| crystal | space group | system | theory | remark | volume [Å³/atom] |
|---|---|---|---|---|---|
| SnSi2O6 | C2 | -0.5% uniaxial strain along [100] | rigid-ion Morse (force field) | doubtful: it relaxed to a cell whose proportions differ from the given one's by over 8% | 14.8 |